Within RPBE, the (001) surface of Mn4Al11 in P-1 is found to have a RPBE ΔE_ads(*N) of -0.97 eV.
the B2 YIn(110) surface was studied in RPBE, where its RPBE ΔE_ads(*N) equals -1.21 eV.